DFT results

| formula | space group | system | functional | result |
|---|---|---|---|---|
| orthorhombic Cu2LiPS4 | Pmn21, No. 31 | Ni dopant on a Cu site | r2SCAN, against HSE06's band edges | donor level below the CBM 2.09 eV; acceptor ionization energy 1.81 eV; deepest defect level measured from the nearest band edge 0.95 eV; acceptor PL peak energy 1.59 eV; classical carrier capture barrier ΔEb 2.77 eV |
| monoclinic Ac2FLa6NO10 | P2/m, No. 10 | - | DFT (r2SCAN) | shear modulus 41 GPa; Young's modulus of elasticity 110 GPa |